Calculated properties

Hf$_5$GeN$_8$ (space group R$\bar{3}$m) by LDA (remark: doubtful: it includes the strain energy of another functional's geometry) → formation energy -1.8 eV per atom
TiTaInC (space group P-6m2) by PET-OMAD-S (machine-learned potential) → formation energy -0.6 eV per atom
AgPt$_3$ (space group Pmmm) by r2SCAN → formation energy 0.0 eV per atom
Y$_2$HfP$_3$ (space group P$\bar{3}$m1) by BEEF-vdW → formation energy -1.5 eV per atom
WAu (space group Cmme) by HSE06 → formation energy 0.3 eV per atom
Bi$_2$P$_2$Te$_4$I$_3$Br (space group Cm) by HSE06+D3(BJ) → formation energy -0.3 eV per atom
Sn$_2$C$_9$Si (space group P3m1) by PET-MAD-S 1.6 (machine-learned potential) → formation energy 1.0 eV per atom
BaNi$_2$Al$_2$ (space group C2/m) by rSCAN (remark: doubtful: it includes the strain energy of another functional's geometry) → formation energy -0.3 eV per atom
IrNiSn$_4$ (space group R$\bar{3}$m) by r2SCAN+rVV10 → formation energy -0.2 eV per atom
LiCuIn$_2$Te$_3$Se (space group Cm) by PET-OMat-S (machine-learned potential) → formation energy -0.5 eV per atom
PtZnSi (space group F-43m) by r2SCAN+rVV10 → formation energy -0.4 eV per atom
AuCrO$_2$ (space group P6$_3$/mmc) by r2SCAN (remark: not the ground state) → formation energy -1.6 eV per atom
Pt$_4$S$_2$SeOTe$_4$ (space group Cm) by LDA (remark: doubtful: it includes the strain energy of another functional's geometry) → formation energy -0.4 eV per atom
MgCu$_2$SiS$_2$Te$_2$ (space group C2) by r2SCAN → formation energy -0.6 eV per atom
NbRhCo$_2$ (space group P4/mmm) by LDA → formation energy -0.3 eV per atom
In$_3$Ga$_3$Sb$_2$AsP$_3$ (space group Cm) by PET-MAD-S 1.6 (machine-learned potential) → formation energy -0.3 eV per atom